[PBEsol on HSE06 geometries] β-Ga2O3 (C2/m), Ca on Ga's site next to Fe on Ga's site, charge -1, spin 5/2, on the Ga site with 6 O at a mean 2.00 Å and the Ga site with 6 O at a mean 2.00 Å, about C1 symmetry, nucleus: Ca with 6 O at 2.16 to 2.31 Å, part of the defect, 3.08 Å from the atom with the most spin: quadrupole coupling eQVzz/h of ⁴³Ca = -2.70 MHz, net spin on the atom (in its Voronoi cell) = 0.004 electrons